Simulation summary

crystal	symmetry	case	method	average C–Hf bond length over 4 bonds to the defect C [Å]
monoclinic HfO2	P21/c	C substituting for O, charge state -2, 4-fold coordinated O site, C1 symmetry	HSE06 at r²SCAN's lattice	2.114